Compound, Space group, System, Method, Remark, Result
orthorhombic iridium monosilicide, No. 62, "unsupported Ø 0.47 nm nanowire with [010] axial orientation, made, 4 atoms per repeat, as Ir2Si2, 300 K, current along the wire", PBEsol + non-self-consistent spin-orbit coupling on rescaled r2SCAN geometries, not checked against measurements, ballistic conductance 1.71 G₀; area-normalized ballistic conductance 0.767 ×10¹⁵ S/m²; per-area ballistic conductance ratio (G/A)/(G/A)_bulk 1.13; electrical conductivity normalized to the bulk value for the same constant relaxation time 1.55
HCN* ⟶ CN* + H* at the Si-terminated (011) facet of PtSi (lattice constants b < a < c), -, -, RPBE//rev-vdW-DF2, the saddle is mainly another motion than the bond's breaking, forward activation barrier from the adsorbed reactant 0.80 eV; transition-state energy referenced to the vapor-phase reactant 0.04 eV
"monoclinic HfO2, space group P21/c, doped with cobalt (6.25% of cation sites) and containing 3.12% compensating oxygen vacancies", -, "stress-free, one quasi-random Hf30Co2O62 cell", HSE06, not checked against measurements, ⟨ε_∞⟩ 4.21
orthorhombic silicon carbodiimide nitride, No. 41, indium-on-silicon substitution, DD-RSH-CAM, a lower state may be missing; the carriers may be the host's own; a charge may not be stable; this method missed its lab check, (-/3-) thermodynamic transition level above the valence band edge 6.43 eV; (-/3-) thermodynamic transition level below the conduction band edge 1.04 eV
wurtzite ZnO with Ga replacing Zn at the 180° domain wall on (21-30), -, "an IDB* with a kink every 2½ cells, whose step moves those kinks, charge +1, one defect per 89 Å² of wall", PBEsol on r2SCAN+rVV10 geometries, "not checked against measurements; uncorrected for its images' field, which can attract the wall", "domain-wall step barrier through the defect, easier direction 0.514 eV; energy barrier for the domain wall to step through the defect in the harder direction 0.514 eV; overall energy barrier for the domain wall to pass the defect, easier direction 0.563 eV; maximum cumulative energy rise as the domain wall passes the defect, harder direction 0.578 eV"
(100) silicon with a 2×1 dimer reconstruction and every dimer atom singly F-terminated, -, "etch step (*Si)SiF3 + HCl(g) → *SiH + SiClF3(g) (HCl breaking the last Si-Si back bond; once the site has reacted with 2 F2), 1.18 nm² cell", r2SCAN+rVV10, may include the relief of strain in an etched pit, length of the newly formed Si–H bond in the product 1.48 angstrom
the gas-phase ion-pair formation e⁻ + Rh(O2CH) → Rh⁺ + O2CH⁻ + e⁻, -, -, ωB97M-V//ωB97X-D3(BJ), not checked against measurements; an atom's spin-orbit lowering may be too small, minimum energy thermochemically required for the reaction at 0 K 7.57 eV
"hcp Ru(11-20) with a flat, clean surface", -, primitive surface cell, r2SCAN + Boltzmann transport, this method missed its lab check, "non-specularity 1 − p of electron scattering (0 if specular) 0.639; resistivity size-effect coefficient per surface, Δρ × t, thick-film limit, average over current directions 4.92 μΩ cm nm; resistivity increase due to surface scattering times film thickness, per surface, for thick films carrying current along [0001] 2.64 μΩ cm nm; resistivity increase due to surface scattering times film thickness, per surface, for thick films carrying current along [1-100] 7.20 μΩ cm nm; diffuse scattering fraction 1 - p before relaxation (0 for specular scattering) 0.638; resistivity size-effect coefficient per surface, Δρ × t, thick-film limit, diffuse limit (p = 0) 7.70 μΩ cm nm"
amorphous Al2O3 surface with an OH density of 7.2 nm⁻², -, "reaction BuNH2 → C4H10N* + H* (by N-H scission; BuNH2 = butylamine), 1.11 nm² cell", r2SCAN+rVV10, one patch of a glass that a learned potential made; the slab has a lower form, net Bader charge of the reacting O atom at the TS -1.57 e; net Bader charge of the reacting Al atom at the TS 2.57 e; net Bader charge of the reacting N atom at the TS -1.44 e; net Bader charge of the reacting H atom at the TS 0.61 e
the gas-phase dissociative electron attachment e⁻ + RuI3 → RuI2 + I⁻, -, -, r2SCAN-D4//ωB97X-D3(BJ), not checked against measurements, minimum energy thermochemically required for the reaction at 0 K -1.05 eV
aqueous [TiO(C2H6O7P2)(H2O)3], -, "distorted octahedral, singlet, ligand bound by 2 phosphoryl O, protonated at alcohol O and phosphoryl O ×2; ligand, in any protonation state: 1-hydroxyethane-1,1-diphosphonate", B3LYP-D4/C-PCM with no outer waters, -, harmonic frequency of the highest-energy normal mode 3820 cm⁻¹
cubic trimolybdenum silicide, No. 223, "unsupported Ø 0.48 nm nanowire with [100] axial orientation, made, 6 atoms per repeat, as Mo4Si2", RPBE on rescaled r2SCAN geometries, not checked against measurements, energy per atom relative to the bulk crystal at 0 K (excess atoms referenced to diamond-structure Si) 1.560 eV atom⁻¹; surface energy per nominal area at 0 K (excess atoms referenced to diamond-cubic Si) 2.01 J/m2
rutile TiO2, P42/mnm, "Ag on Ti's site, net spin 1 μB at charge 0 and 0 μB at charge -1, in a metastable form at charge 0", HSE06, "the spin is unsure; depends on the cell's size; such barriers missed their lab check, and real ones can be far lower", "activation barrier for capture of an electron at charge 0, Marcus model 1.00 eV"
a single W adatom on W(110) under 3% of biaxial tension, -, -, r2SCAN+rVV10, not checked against measurements, "ΔE_hop, easy direction 1.010 eV"
MoSF2⁺ + F dissociation pathway of isolated MoSF3⁺, -, -, ωB97M-V//ωB97X-D3(BJ), not checked against measurements, 0 K dissociation energy 4.93 eV
clean wurtzite ZnO(10-10) surface, -, "etch step *Zn + *OH + HF(g) → *Zn-F + H2O(g) (HF turning OH into H2O; once the site has reacted with 1 HF), 1.34 nm² cell", r2SCAN+rVV10, -, vacuum-referenced highest occupied eigenvalue of the slab prior to the step -6.16 eV; lowest unoccupied orbital energy of the initial slab on the absolute vacuum scale -4.91 eV; position of the slab's highest occupied electronic level after the step and loss of any gaseous product (vacuum level set to zero) -6.17 eV; lowest unoccupied energy level of the slab relative to vacuum after the reaction step and removal of any gaseous product -4.92 eV
Al(CH3)I(ads) → AlI(ads) + CH3(ads) on Al3Ti(110) with Al termination, -, -, harmonic transition-state theory on RPBE//rev-vdW-DF2, -, "base-10 logarithm of the forward reaction rate constant in s⁻¹ at 200 °C 7.5; base-10 logarithm of the forward reaction rate constant in s⁻¹ at 300 °C 8.3; base-10 logarithm of the forward reaction rate constant in s⁻¹ at 400 °C 8.9; log₁₀(k_−1/s⁻¹), reverse step, per site with θ = 1 for each reacting adsorbate, T = 300 °C 11.2"
"one Au atom on a perfect, vacancy-free 1T-SnS2 ML sheet (freestanding)", -, where it lands, r2SCAN+rVV10, this method missed its lab check, perpendicular distance from the mid-plane of the sheet 1.99 angstrom
N on O's site in amorphous In-Ga-Zn oxide (In:Ga:Zn = 4:1:1), -, "at an O site originally bonded to In at 2.08 Å, In at 2.12 Å, In at 2.13 Å", DD-PBE0, "a learned potential made the glass; not checked against measurements, and a related check on crystals missed; a single hole may be bound too weakly; one site in one model", effective correlation energy U 1.16 eV
adatom of ruthenium on the (210)-oriented surface of CsCl-type RuSi terminated by silicon atoms, -, "ideal cut, lowest-energy termination", RPBE + transition-state theory with r2SCAN vibrations, the same calculation in r2SCAN missed its lab check on pure metals' adatoms; a lower path may exist; uses lower magnetic states in which it wasn't relaxed; this ideal face wouldn't be stable in equilibrium, "log10 of the defect diffusion coefficient in cm²/s at 300 °C perpendicular to [001] -27.3; base-10 logarithm of the surface mass-transport coefficient δD in cm³ s⁻¹ across [001] at 100 °C, stoichiometric material -61.2; base-10 logarithm of the surface mass-transport coefficient δD in cm³ s⁻¹ across [001] at 300 °C, stoichiometric material -42.3; base-10 logarithm of the surface mass-transport coefficient δD in cm³ s⁻¹ across [001] at 400 °C, stoichiometric material -37.0"
gas-phase ligand exchange Mo(CH2CHCH2)Cp(CO)2 + Al(CH3)3 → Mo(CH2CHCH2)(CH3)(CO)2 + Al(CH3)2Cp, -, -, transition-state theory with Eckart tunneling on PBE0-D3(BJ)//ωB97X-D3(BJ), not checked against measurements, log10 of the bimolecular rate constant in cm³/(molecule·s) at 100 °C (high-pressure limit) -37.0; log10 of the bimolecular rate constant in cm³/(molecule·s) at 200 °C (high-pressure limit) -32.3; log10 of the bimolecular rate constant in cm³/(molecule·s) at 300 °C (high-pressure limit) -29.3; log10 of the bimolecular rate constant in cm³/(molecule·s) at 400 °C (high-pressure limit) -27.2
"hydroxylated α-cristobalite SiO2(101) (single silanols, 4.9 OH/nm²)", -, "band of the Si-O stretch of O bonded to Hf and Si (mixed with the Hf-O stretch of O bonded to Hf and Si; one mode per cell) at the reacting site after the step O-HfCl3* + H2O → O-HfCl2(OH)* + HCl (earlier: HfCl4 binds at O-H and loses Cl as HCl), 1.6 nm² cell", rev-vdW-DF2, such values missed their lab check in r2SCAN+rVV10; the product may have lower forms, ω_harm 983 cm⁻¹
H loss from CH3NH2* to give CH3NH* and H* on the Si-terminated (210) facet of TiSi (axis convention b < c < a), -, -, r2SCAN+rVV10//rev-vdW-DF2, not checked against measurements, reaction energy for separately adsorbed reactants and products 0.29 eV
(001) surface of CuCl2, -, "reaction Cu(CH3CN)* + 2 Cl* → Cu vacancy + CuCl2(CH3CN)(g) at a top Cu atom (originally bonded to 4 Cl), 1.67 nm² cell", rev-vdW-DF2//r2SCAN+rVV10, not checked against measurements; a lower magnetic state may exist; a state may be metastable; another spin state is close in energy; includes a change of distant moments; its electronic state is in doubt, energy change on desorption of the etch product 2.36 eV